formula & theory & remark & segregation energy from its most stable site in bulk Cu (negative if bound) [eV] \\
\hline
S GB diffusion in fcc Cu (along the Σ7 (321)[-111] symmetric tilt GB) & DFT-PBEsol & the same calculation in r2SCAN missed its lab check & -1.02 \\